B2 N1 P1 in P-4m2, no. 115, under 6 GPa pressure
functional: DFT-r2SCAN
remark: without LO-TO splitting
top optical phonon: 941 cm⁻¹

Al4 As3 In3 P4 in R3m, no. 160, under 4 GPa pressure
functional: PET-OMat-S (machine-learned potential)
remark: without LO-TO splitting
top optical phonon: 458 cm⁻¹

H3 In1 in Immm, no. 71
functional: r²SCAN+D3(BJ)
volume: 11.6 Å³ per atom

B2 Mo1 Sc1 in Amm2, no. 38
functional: r²SCAN+D3(BJ)
volume: 11.2 Å³ per atom

Ag2HgGeTe4 in I-4
functional: DFT (LDA)
volume: 30.4 Å³ per atom

K3 La3 S3 Se1 Te2 in Cm, no. 8
functional: DFT-PBEsol
mean electronic relative permittivity: 5.617
long-wavelength refractive index (mean over directions): 2.370

Be4Se3S in I4mm
functional: r²SCAN+D3(BJ)
mean electron mass: 0.44 electron masses

SnSiGe2 in P-4m2
functional: PBE0
remark: doubtful
calculated smallest direct gap: 1.386 eV

Cd1 Li1 O4 V1 in Cmcm, no. 63, under 5 GPa pressure
functional: DFT-PBEsol
calculated smallest direct gap: 2.889 eV

Pd3 W1 in I4/mmm, no. 139, under 10 GPa pressure
functional: DFT (LDA)
density of states within about 0.2 eV of the Fermi level: 0.641 states/eV per atom
mean Fermi velocity: 4.020 10⁵ m/s

Zr2TiSe6 in C2/m
functional: r²SCAN+rVV10
energy of formation: -1.47 eV per atom

alpha-Bi2SeO5, -0.8% [001] uniaxial strain
functional: HSE12+SOC
calculated band gap: 4.07 eV

Cd1 Hg1 Mg1 Se4 Zn1 in Pm, no. 6
functional: DFT-PBEsol
bulk modulus: 53 GPa

O6 Pt1 S1 Sr1 in P312, no. 149
functional: DFT-r2SCAN
volume: 12.4 Å³ per atom

Mg2 S3 Se1 Zn2 in Cmm2, no. 35
functional: DFT (LDA)
energy of formation: -1.12 eV per atom

Cu2 Mn1 Pt1 in I4/mmm, no. 139, under uniaxial strain of +4.5% in the [110] direction, other dimensions fixed
functional: DFT-PBEsol
density of states within about 0.2 eV of the Fermi level: 0.414 states/eV per atom
mean Fermi velocity: 5.839 10⁵ m/s
spin polarisation near the Fermi level: -13.85 %
largest spin moment on one atom: 3.745 μB
energy relative to the unstrained cell: 20.57 meV/atom
uniaxial stress, positive in tension: 10.60 GPa

At1 Tl1 in Fm-3m, no. 225
functional: DFT-HSE06
calculated smallest direct gap: 2.292 eV

Cu1 In1 Sn1 in P4/nmm, no. 129
functional: DFT-HSE06
density of states within about 0.2 eV of the Fermi level: 0.335 states/eV per atom

zinc-blende GaSb, under 2 GPa pressure
functional: DFT-PBEsol
bulk modulus: 61 GPa
experimental value: GaSb (F-43m) at ambient pressure: bulk modulus = 56.5 GPa

Ag1 Al1 Te3 Zn1 in Cm, no. 8
functional: TM
mean electron mass: 0.12 electron masses

Cu2 Ga1 In1 Se2 Te2 in C2, no. 5, (001) plane strained biaxially by +3%, remaining dimensions unchanged
functional: r²SCAN+rVV10
energy relative to the unstrained cell: 18.67 meV/atom
mean in-plane stress, positive in tension: 3.641 GPa

antiperovskite Sr3NSb, -1% (001) biaxial strain
functional: DFT-r2SCAN
volume: 27.6 Å³ per atom

La3CuSnSe7 in P63, +2.4% biaxial strain in the (0001) plane
functional: DFT-HSE06
calculated band gap: 2.31 eV

Au5 Si1 in P-62m, no. 189
functional: DFT-r2SCAN
density of states within about 0.2 eV of the Fermi level: 0.349 states/eV per atom
Drude plasma energy (mean over directions): 6.815 eV
Drude plasma energy (in the basal plane): 6.566 eV
Drude plasma energy (along c): 7.289 eV
resistivity times mean free path, ρλ (mean over directions): 10.28 10⁻¹⁶ Ω m²
resistivity times mean free path, ρλ (in the basal plane): 10.86 10⁻¹⁶ Ω m²